Simulation summary

With HSE, we obtain for Ac4KCs3Cl16 (#166) a formation energy referenced to the Fd-3m phases of KAcCl4 and CsAcCl4 of -1.120 meV per atom.
With GGA-PBEsol, we obtain for Ac2KCsCl8 (#74) a formation energy referenced to the Fd-3m phases of KAcCl4 and CsAcCl4 of -1.009 meV per atom.